DFT (PBEsol) run on ordered Zr₀.₅Ti₀.₅C in P2/m, #10 finished: avg. NN distance at the C site (12 neighbors) = 2.642 Å